Calculations on Ca2CN2BrI (No. 8) with r2SCAN (remark: doubtful: two programs disagree under PBEsol) yield an effective mass of electrons of 0.64 m_e.
Calculations on TlZrS2Cl (No. 11) with r2SCAN (remark: doubtful) yield an effective mass of electrons of 0.98 m_e.
With optB88-vdW, we obtain for NaCaP (No. 189) an effective mass of electrons of 0.27 m_e.
Calculations on LiTiPdIn (No. 216) with LDA yield an effective mass of electrons of 1.78 m_e.
Calculations on Rb4HCl3 (No. 221) with PBEsol yield an effective mass of electrons of 0.71 m_e.
With v2-sregTM, we obtain for CsCdP (P-6m2) an effective mass of electrons of 0.07 m_e.
With WC, we obtain for CsIrSe2 (P63/mmc) an effective mass of electrons of 0.31 m_e.
Calculations on Mg4NbPN6 (No. 8) with HSE06 (remark: doubtful) yield an effective mass of electrons of 0.94 m_e.
With r2SCAN+rVV10, we obtain for CdTiSO6 (P312) an effective mass of electrons of 0.60 m_e.
With r2SCAN, we obtain for MgSnAsP (I212121) an effective mass of electrons of 0.13 m_e.
Calculations on CaAg2Te2 (No. 164) with AM05 yield an effective mass of electrons of 0.12 m_e.
Calculations on Al3P2As (No. 119) with HLE16 (remark: doubtful) yield an effective mass of electrons of 0.44 m_e.
With rVV10, we obtain for ordered GeI0.5Br1.5 (No. 164) an effective mass of electrons of 0.33 m_e.
Calculations on Rb2LiTlI4 (No. 10) with PBEsol yield an effective mass of electrons of 0.50 m_e.
With r2SCAN, we obtain for Zr2TiSiO8 (No. 44) (remark: doubtful) an effective mass of electrons of 1.82 m_e.
Calculations on BaPb3S4 (No. 65) with r2SCAN (remark: doubtful) yield an effective mass of electrons of 0.20 m_e.